Calculated properties

At the r²SCAN level, the (001) surface of S-phase Al2CuMg (14.1 Å thick layer) shows a work function φ of 4.3 eV.

According to LDA, the (101) surface of L10 AlTi (9.2 Å thick layer) has a work function φ of 4.5 eV.